C<sub>2</sub>N<sub>2</sub>SrTe<sub>2</sub> (space group C2/c)
functional: DFT (r2SCAN)
remark: doubtful
electron effective mass m*: 1.05 m0

orthorhombic NiGe (space group Pnma), +2% biaxial strain in the (010) plane
functional: DFT (PBEsol)
density of states N(E) averaged over approximately E<sub>F</sub> ± 0.2 eV: 0.351 states/eV per atom